- orthorhombic CsHgSb (space group No. 61): DFT (r2SCAN) incompressibility 16 GPa
- NaBi2Sb3O11 (space group Pn-3): DFT (r2SCAN) incompressibility 125 GPa
- triclinic Bi8TiF6 (space group No. 1): DFT (r2SCAN) incompressibility 19 GPa
- rhombohedral AgScSe2 (space group No. 166): DFT (r2SCAN) incompressibility 68 GPa
- orthorhombic TlCo2Te2 (space group No. 65): DFT (r2SCAN) incompressibility 36 GPa
- monoclinic CsRb4SnP3 (space group No. 14): r2SCAN+rVV10 incompressibility 19 GPa
- Lu2NiB3C3Bi (space group R3): DFT (r2SCAN) incompressibility 109 GPa
- orthorhombic NaZnSnSb (space group No. 19): DFT (r2SCAN) incompressibility 41 GPa
- tetragonal Y5Ni2Bi (space group No. 140): DFT (r2SCAN) incompressibility 63 GPa
- monoclinic Rb4Re2O9 (space group No. 5): DFT (r2SCAN) incompressibility 28 GPa
- orthorhombic SrPt2AuO6 (space group No. 65): DFT (r2SCAN) incompressibility 186 GPa
- rhombohedral YInTe2 (space group No. 166): r2SCAN+rVV10 incompressibility 33 GPa
- hexagonal YCu3Ga2 (space group No. 191): DFT (r2SCAN) incompressibility 113 GPa
- Ti2Nb3Co4CuSi5 (space group I-4m2): DFT (r2SCAN) incompressibility 186 GPa
- monoclinic AgCuGa2Te2Se2 (space group No. 5): r2SCAN+rVV10 incompressibility 59 GPa
- tellurite (TeO2): DFT (r2SCAN) incompressibility 41 GPa [experiment: bulk modulus 51.3 GPa (orthorhombic)]
- tetragonal La8GeSb5 (space group No. 82): r2SCAN+rVV10 incompressibility 58 GPa
- orthorhombic Cu3VSeS3 (space group No. 36): r2SCAN+rVV10 incompressibility 48 GPa
- cubic K4ZnGa12P10 (space group No. 217): DFT (r2SCAN) incompressibility 66 GPa
- PdPt3Si4S4 (space group R3): r2SCAN+rVV10 incompressibility 157 GPa
- trigonal BaLaY3Si3O13 (space group No. 147): DFT (r2SCAN) incompressibility 131 GPa
- LiCaBiN2 (space group Pmmm): DFT (r2SCAN) incompressibility 33 GPa
- monoclinic SrHoNiH5 (space group No. 14): DFT (r2SCAN) incompressibility 54 GPa
- K2LiAgTeSe (space group P4/nmm): DFT (r2SCAN) incompressibility 26 GPa